crystal  space group  method  remark  formation energy [eV per atom]
BaHfSe3  R-3c  HSE06  -  -1.81
Rb2N3I  P4/mbm  r2SCAN  -  -0.74
PtZn3  P4/mmm  HSE06  -  -0.34
Ti3TaSe6Te2  P2/m  r2SCAN  doubtful: it includes the strain energy of another functional's geometry  -1.08
Hg4Cd3Se2Te5  R3m  PET-OMat-S (machine-learned potential)  -  -0.30
TaPtCuZn  F-43m  GAM  -  -0.17
Hf2Ti2SSe7  P3m1  r2SCAN+D3(BJ)  -  -1.45
NiIn2  P4/mmm  AM05  -  -0.11
LaScSb  I4/mmm  PBEsol  -  -0.90
Mg3Zn3Se4Te2  P3m1  PET-OMat-S (machine-learned potential)  -  -0.88
MoNbAl2  P4/mmm  r2SCAN+rVV10  -  -0.22
CaLa2Zn  P4mm  SCAN  doubtful: it includes the strain energy of another functional's geometry  -0.14